Computed values

- CaCuMg14O16 in Pmmm: r²SCAN Cu–O nearest-neighbor distance 1.95 angstrom, Mg–O nearest-neighbor distance 2.03 angstrom, Ca–O nearest-neighbor distance 2.13 angstrom
- orthorhombic intermetallic NiRhGaAl in Pmmm: r²SCAN Ni–Ga nearest-neighbor distance 2.55 angstrom, Rh–Al nearest-neighbor distance 2.55 angstrom
- FrRbTe4 in P4/mmm: r²SCAN+rVV10 first-neighbor distance r(Te–Te) 3.18 angstrom, Rb–Te nearest-neighbor distance 3.71 angstrom, Fr–Te nearest-neighbor distance 3.93 angstrom
- rhombohedral intermetallic Dy₂Fe₁₄Al₃ in R3̄m: r²SCAN first-neighbor distance r(Fe–Fe) 2.39 angstrom, Fe–Al nearest-neighbor distance 2.47 angstrom, Dy–Fe nearest-neighbor distance 3.02 angstrom
- trigonal KFeTeO₆ in P312: r²SCAN+U Fe–O nearest-neighbor distance 1.87 angstrom, Te–O nearest-neighbor distance 1.93 angstrom, K–O nearest-neighbor distance 2.74 angstrom
- hexagonal platinum arsenide Pt₂As in P6₃/mmc: r²SCAN Pt–As nearest-neighbor distance 2.50 angstrom
- hexagonal hafnium vanadium boride Hf₂VB₆ in P6/mmm: r²SCAN first-neighbor distance r(B–B) 1.75 angstrom, V–B nearest-neighbor distance 2.44 angstrom, Hf–B nearest-neighbor distance 2.47 angstrom
- rhombohedral barium strontium osmium oxide Ba₂SrOs₃O₁₂ in R3̄m: r²SCAN Os–O nearest-neighbor distance 1.79 angstrom, Ba–O nearest-neighbor distance 2.64 angstrom, Sr–O nearest-neighbor distance 2.68 angstrom
- monoclinic intermetallic Hf₂V₃Ga₄ in P2₁/c: r²SCAN first-neighbor distance r(Ga–Ga) 2.49 angstrom, V–Ga nearest-neighbor distance 2.49 angstrom, Hf–Ga nearest-neighbor distance 2.71 angstrom
- LaBePuN3 in P-1: r²SCAN Be–N nearest-neighbor distance 1.64 angstrom, Pu–N nearest-neighbor distance 2.24 angstrom, La–N nearest-neighbor distance 2.54 angstrom
- tetragonal yttrium aluminum selenide Y₅AlSe₄ in I4/m: r²SCAN Y–Al nearest-neighbor distance 2.88 angstrom, Y–Se nearest-neighbor distance 2.90 angstrom
- monoclinic C₁₂H₃₂N₂O₉ in C2: r²SCAN+rVV10 H–O nearest-neighbor distance 0.97 angstrom, H–N nearest-neighbor distance 1.03 angstrom, C–H nearest-neighbor distance 1.09 angstrom, C–O nearest-neighbor distance 1.26 angstrom
- tetragonal chromium palladium telluride Cr₂Pd₉Te in P4/mmm: r²SCAN Cr–Pd nearest-neighbor distance 2.73 angstrom, first-neighbor distance r(Pd–Pd) 2.75 angstrom, Pd–Te nearest-neighbor distance 2.79 angstrom
- monoclinic titanium tantalum tin carbide Ti₄Ta₂Sn₃C₃ in C2/c: r²SCAN Ta–C nearest-neighbor distance 2.14 angstrom, Ti–C nearest-neighbor distance 2.14 angstrom, Ti–Sn nearest-neighbor distance 2.93 angstrom
- orthorhombic strontium titanium molybdenum oxide Sr₂TiMoO₆ in Pmmm: r²SCAN+U Ti–O nearest-neighbor distance 1.93 angstrom, Mo–O nearest-neighbor distance 1.95 angstrom, Sr–O nearest-neighbor distance 2.74 angstrom
- orthorhombic zirconium tantalum niobium boride ZrTa₂NbB₄ in Pmm2: r²SCAN first-neighbor distance r(B–B) 1.86 angstrom, Ta–B nearest-neighbor distance 2.39 angstrom, Nb–B nearest-neighbor distance 2.42 angstrom, Zr–B nearest-neighbor distance 2.48 angstrom
- monoclinic lanthanum zirconium tantalum nitride LaZrTaN₃ in P2₁/m: r²SCAN Ta–N nearest-neighbor distance 2.15 angstrom, Zr–N nearest-neighbor distance 2.29 angstrom, La–N nearest-neighbor distance 2.51 angstrom
- orthorhombic lithium copper magnesium sulfide LiCuMgS₂ in Pccm: r²SCAN Cu–S nearest-neighbor distance 2.12 angstrom, Mg–S nearest-neighbor distance 2.48 angstrom, Li–S nearest-neighbor distance 2.55 angstrom
- monoclinic intermetallic IrAu₃Zn₆ in P2₁/m: r²SCAN Ir–Zn nearest-neighbor distance 2.56 angstrom, first-neighbor distance r(Zn–Zn) 2.62 angstrom, Au–Zn nearest-neighbor distance 2.66 angstrom
- tetragonal barium palladium indium antimonide BaPd₂InSb in P4/nmm: r²SCAN Pd–Sb nearest-neighbor distance 2.69 angstrom, Pd–In nearest-neighbor distance 2.76 angstrom, Ba–Pd nearest-neighbor distance 3.52 angstrom
- monoclinic copper manganese tin telluride CuMnSnTe₃ in P2₁/m: r²SCAN+rVV10 first-neighbor distance r(Cu–Cu) 2.45 angstrom, Cu–Te nearest-neighbor distance 2.56 angstrom, Mn–Te nearest-neighbor distance 2.77 angstrom, Sn–Te nearest-neighbor distance 3.01 angstrom
- orthorhombic intermetallic NiIr₅ in Cmmm: r²SCAN first-neighbor distance r(Ir–Ir) 2.66 angstrom, Ni–Ir nearest-neighbor distance 2.66 angstrom
- Ti2NbTe6 in C2/m: r²SCAN+rVV10 Ti–Te nearest-neighbor distance 2.76 angstrom, Nb–Te nearest-neighbor distance 2.80 angstrom
- orthorhombic intermetallic Mn₃Pd₂Pt₃ in Cmmm: r²SCAN Mn–Pd nearest-neighbor distance 2.66 angstrom, Mn–Pt nearest-neighbor distance 2.72 angstrom, first-neighbor distance r(Pt–Pt) 2.74 angstrom
- Ca2TaMoO6 in P21/c: r²SCAN+U Ta–O nearest-neighbor distance 1.98 angstrom, Mo–O nearest-neighbor distance 2.12 angstrom, Ca–O nearest-neighbor distance 2.32 angstrom
- monoclinic intermetallic NiPt in P2/m: r²SCAN Ni–Pt nearest-neighbor distance 2.55 angstrom
- Ac4NiGa3O12 in I4/mmm: r²SCAN+U Ni–O nearest-neighbor distance 1.89 angstrom, Ga–O nearest-neighbor distance 1.95 angstrom, Ac–O nearest-neighbor distance 2.78 angstrom
- hexagonal lanthanum gallium aluminum silicide La₂GaAl₂Si in P6̄m2: r²SCAN Al–Si nearest-neighbor distance 2.48 angstrom, Ga–Al nearest-neighbor distance 2.48 angstrom, La–Al nearest-neighbor distance 3.33 angstrom
- rhombohedral strontium protactinium oxide Sr₃PaO₆ in R3̄: r²SCAN Pa–O nearest-neighbor distance 2.14 angstrom, Sr–O nearest-neighbor distance 2.47 angstrom
- orthorhombic lithium uranium fluoride Li₄UF₈ in Pnma: r²SCAN+U Li–F nearest-neighbor distance 1.92 angstrom, U–F nearest-neighbor distance 2.19 angstrom
- tetragonal platinum indium antimonide Pt₉In₂Sb in P4/mmm: r²SCAN Pt–In nearest-neighbor distance 2.82 angstrom, first-neighbor distance r(Pt–Pt) 2.84 angstrom, Pt–Sb nearest-neighbor distance 2.84 angstrom
- monoclinic intermetallic Ba₈Ag₂Ga in C2/m: r²SCAN Ba–Ag nearest-neighbor distance 3.33 angstrom, Ba–Ga nearest-neighbor distance 3.51 angstrom